First-principles data

Formula  Space group  System  Theory  Remark  Result
Pd3CoS2Te2  P3m1  -  PBEsol+SOC  doubtful: the average over energy may be far from the value at the Fermi level itself, and can even change the other way  electronic DOS in a window of about ±0.4 eV centered on the Fermi energy 0.702 states/eV per atom
VS2  -  free-standing 2D crystal, 180°-twisted bilayer, S-on-S stacking  LDA  -  electronic DOS in a window of about ±0.2 eV centered on the Fermi energy 0.866 states/eV per atom; spin polarization P close to the Fermi level -10.97 %; max. atomic spin moment ms 0.392 Bohr magnetons